DFT results

1. Si₀.₅Ge₀.₅(100) surface with OH bound to the Si atom and H to the Ge atom of each dimer, on alternating sides of the row, C atom (in C4H10Al; bonded to 2 H, C and Al; one of 2 alike) of reacted AlEt3 (split into C4H11AlO (with OH from the slab, with no bond to the surface) and C2H5 (on Si)), areal coverage of 0.82 per square nanometer: r2SCAN ΔSCF on r2SCAN+rVV10 geometries (remark: its lab check passed, but had no case like this; one random arrangement of the alloy; other products may be lower) core-level C 1s binding energy (from the vacuum level of the adsorbate-free surface, calibrated to one measured line) 288.56 eV
2. amorphous In-Ga-Zn-O (In:Ga:Zn = 2:1:3), O atom (neighbours Ga at 1.81 Å (which has 4 O), Zn at 2.05 Å (4 O), In at 2.16 Å (6 O)), quenched, defect-free, sample ID 5: r2SCAN ΔSCF (remark: not checked against measurements; a learned potential made the glass) core-level O 1s binding-energy shift (relative to its element's mean in the defect-free film) -0.19 eV
3. amorphous ternary oxide containing indium and gallium in a mole ratio of 1 to 2, O atom (bonded to 3 Ga at 1.82 to 1.92 Å), quenched, defect-free, sample ID 5: HSE06 on r2SCAN geometries (remark: such values missed their lab check; a learned potential made the glass) quadrupole coupling C_Q of ¹⁷O 5.22 MHz
4. molybdenum (110) (clean starting surface, added chlorine coverage 3.6 nm⁻²), recoil ejection of MoCl from the surface, 9.604 eV outward recoil normal to the surface applied to all of MoCl including shared ligands, one trajectory, 10 Mo-Mo and 2 Cl-Mo bonds to the surface, Mo 1.92 Å below the highest atom, A = 0.84 nm², T = 0 K: r2SCAN molecular dynamics gain in potential energy (at 15.01 fs) 1.21 eV, gain in potential energy (at 30.72 fs) 2.76 eV, gain in potential energy (at 48.08 fs) 4.09 eV, gain in potential energy (at 64.49 fs) 5.14 eV, gain in potential energy (at 86.3 fs) 6.08 eV, gain in potential energy (at 113.36 fs) 7.16 eV
5. Ge(111), with one F on each top Ge atom, etch step (*Ge)2GeF2 + Cl2(g) → (*Ge)GeClF2 + *GeCl (Cl2 breaking the Ge-Ge back bond; once the site has reacted with 1 F2), 1.25 nm² cell: r2SCAN+rVV10 (remark: an adsorbed atom starts beneath the surface) Ge-Cl distance at the transition state (a bond that the reaction forms, shorter of two) 2.69 Å, Ge-Cl distance at the transition state (a bond that the reaction forms, longer of two) 3.83 Å, Cl-Cl distance at the transition state (a bond that the reaction breaks) 2.26 Å, Ge-Ge distance at the transition state (a bond that the reaction breaks) 3.09 Å, lower bound on the transition state's imaginary frequency 61 cm-1
6. Ti on Hf's site in a stack of amorphous HfO₂ between Ru(0001) electrodes, 2.8 Å from the terminating plane of the electrode at interface 1, local bonding 5 O + 3 Ru, density per area 10.5×10¹³ cm⁻²: r2SCAN meta-GGA (remark: one site in one model; includes a wider rearrangement of the stack; another form of the defect shifts it differently; only its sign was checked against measurements) shift of the electron barrier (positive if the effective work function rises) 0.17 eV
7. amorphous In-Ga-Zn-O (In:Ga:Zn = 1:2:1), O atom (bonded to 1 In, 1 Ga and 2 Zn; 3.23 Å from the defect) at an O vacancy holding one H (charge -1; as H on metal; the missing O was bonded to 1 In and 2 Zn; nearest metals Zn at 1.7 Å, Zn at 1.9 Å, In at 2.3 Å, Ga at 3.3 Å and Ga at 3.7 Å): LAK on r2SCAN geometries (remark: such values missed their lab check; a learned potential made the glass; metals trap two of the electrons, and in HSE06 such forms are almost never as stable as charge +1) quadrupole coupling C_Q of ¹⁷O -0.71 MHz
8. aqueous-phase scission of the silicon–oxygen bond in SiF₃-OSi(OH)₃ (a molecular model for SiO₂) by the F⁻ ion, 2 extra explicit H2O, [etchant] = 1 M, associative pathway: ωB97M-V/SMD//B3LYP-D4 (remark: this method missed its lab check; in ωB97M-V/SMD it lies below a neighboring minimum, so is no barrier from that side) Gibbs energy of the fourth transition state relative to the separated reactants (Si-O breaks, 25 °C) -25.7 kJ/mol